{"formula": "IrCo2Al (010) surface", "sg": "Immm", "case": "thickness t = 4.1 Å", "xc": "PBEsol", "density of states within about 0.2 eV of the Fermi level [states/eV per atom]": 1.082, "spin polarisation near the Fermi level [%]": -33.22, "largest spin moment on one atom [μB]": 1.520}
{"formula": "NbWSi4 (100) surface", "sg": "C2/m", "case": "thickness t = 16.1 Å", "xc": "rev-vdW-DF2", "density of states within about 0.2 eV of the Fermi level [states/eV per atom]": 0.460}
{"formula": "Ta2Nb3CN4", "sg": "I4/mmm", "case": "(110) surface, 4.4 Å film", "xc": "r2SCAN", "density of states within about 0.2 eV of the Fermi level [states/eV per atom]": 0.519}
{"formula": "NaFeAs", "sg": "P4/nmm", "case": "(100) surface, 5.8 Å film", "xc": "PBEsol", "remark": "doubtful", "density of states within about 0.2 eV of the Fermi level [states/eV per atom]": 1.155}
{"formula": "MoReS4", "sg": "Pm", "case": "atomically thin sheet, 4 monolayers", "xc": "LDA", "density of states within about 0.2 eV of the Fermi level [states/eV per atom]": 0.467}
{"formula": "YB2C2", "sg": "P4/mbm", "case": "(101) surface, 5.8 Å film", "xc": "PBEsol", "density of states within about 0.2 eV of the Fermi level [states/eV per atom]": 0.340}
{"formula": "TiSi", "sg": "Cmmm", "case": "(100) surface, 5.5 Å film", "xc": "PBE", "density of states within about 0.2 eV of the Fermi level [states/eV per atom]": 0.944}
{"formula": "h-TiAl2 (010) surface", "case": "thickness t = 12.2 Å", "xc": "r2SCAN", "density of states within about 0.2 eV of the Fermi level [states/eV per atom]": 0.448}